| formula | symmetry | case | functional | result |
|---|---|---|---|---|
| WAlGe | I4mm | - | DFT-HSE06 | density of states within about 0.4 eV of the Fermi level 0.342 states/eV per atom |
| (001) Al12Re surface | Im-3 | film thickness 11.2 Å | DFT (LDA) | work function 4.2 eV |
| L12 Co3Ta | Pm-3m | Sb at the Ta position, 1 of 8 replaced | PBEsol+DMFT | largest lasting moment of a d shell in the paramagnet 0.230 μB; largest instantaneous moment of a d shell 1.447 μB |
| Hf4SnC2Bi | P-6m2 | neutral O interstitial, 32-atom cell | DFT-r2SCAN | largest shift of a host atom 0.343 Å |
| Mg3SeTe2 | Cc | (010) surface, 6.7 Å film | DFT-HSE06 | theoretical band gap 3.1 eV |
| (001) RuMgO4 surface | P2_1/c | film thickness 7.5 Å | DFT-r2SCAN | work function 5.6 eV |
| Ca5Ge3O11 | P-1 | Ga at the Ge position (site 2 of 3), 1 of 6 replaced | r²SCAN+D3(BJ) | substitution energy 2.4 eV |
| Co2MnGe | P4/mmm | Si at the Ge position, x_Si = 12.5% | DFT-PBEsol | lattice constant a 3.895 Å; lattice constant c 2.982 Å; mean distance from the doped site to its 14 nearest neighbours 2.592 Å; change in volume per atom -0.625 % |
| HNiOF | R3m | neutral Ni vacancy, 28-atom cell | DFT-PBEsol | net spin moment of the cell 10 μB; largest spin moment on one atom 1.379 μB |
| Ga2ZrSc2 | - | (101) slab, thickness t ≈ 12 Å (ordered-cell indices) | HISS | theoretical band gap 0.0 eV |
| HfI4 | P-1 | neutral interstitial H, calculated in a cell of 30 atoms | DFT-PBEsol | theoretical widest gap near the Fermi level 1.808 eV; theoretical gap between filled and empty levels 0.000 eV |
| (110) CrPdO4 surface | I4_1md | film thickness 4.5 Å | PBEsol+DMFT | largest lasting moment of a d shell in the paramagnet 0.049 μB; largest instantaneous moment of a d shell 1.683 μB |
| In4La3Mg2 | C2/m | - | DFT-PBEsol | formation energy -0.5 eV/atom |
| AlYN2 | Pna2_1 | - | PET-OMat-S (machine-learned potential) | lowest optical phonon at the zone centre (negative if imaginary) 104.3 cm⁻¹ |
| IrO2 | - | (100) slab, ~9 Å thick, outermost O replaced by S | DFT-r2SCAN | density of states within about 0.2 eV of the Fermi level 0.512 states/eV per atom |
| Ni4RhTa | F-43m | neutral vacant Ta site, 24-atom cell, μi = μi(pure element) | DFT (LDA) | formation energy 5.7 eV |
| MoPtNi2 | I-4m2 | (100) surface, 3.6 Å film | DFT-r2SCAN | surface energy 2.7 J/m2 |
| Ti5O9 | P-1 | - | r²SCAN+D3(BJ)-ATM | density of states within about 0.4 eV of the Fermi level 0.415 states/eV per atom; spin polarisation near the Fermi level 58.70 %; largest spin moment on one atom 0.452 μB |
| (100) BiCuS2 surface | Fdd2 | film thickness 7.6 Å | r²SCAN+D4 | electron affinity 3.3 eV |
| Zn5MgSSe5 | Pm | I at the Se position (site 5 of 5), 1 of 10 replaced | DFT-r2SCAN | lattice constant a 7.059 Å; lattice constant b 4.065 Å; lattice constant c 9.919 Å; mean distance from the doped site to its 4 nearest neighbours 2.820 Å; change in volume per atom 4.350 % |
| (110) Ni2Fe2Mn surface | P4/mmm | film thickness 3.5 Å | DFT-PBEsol | surface energy 2.7 J/m2 |
| Al4Ag3MgSr2 | P-4m2 | neutral Ag self-interstitial, calculated in a cell of 30 atoms | DFT-r2SCAN | density of states within about 0.4 eV of the Fermi level 0.464 states/eV per atom |
| HfZrMo | - | (100) film, about 8 Å thick, with Ti for the outermost Zr | DFT-PBEsol | density of states within about 0.2 eV of the Fermi level 1.407 states/eV per atom |
| Ti2MoC2Si | P-6m2 | N substituting for C (next to 3 Mo and 3 Ti), 1 in 16 | DFT-HSE06 | density of states within about 0.4 eV of the Fermi level 0.317 states/eV per atom |